Simulation summary

Within hybrid DFT (HSE06), vanadium (V, which isn't a vacancy) on Cd's site in wurtzite CdSe (P63mc) is found to have a distance from the V atom to its nearest neighbour, Se (charge +1) of 2.47 Å, a displacement of the V atom from the lattice site (charge +1) of 0.01 Å, a distance from the V atom to its nearest neighbour, Se (charge 0) of 2.56 Å and a displacement of the V atom from the lattice site (charge 0) of 0.13 Å.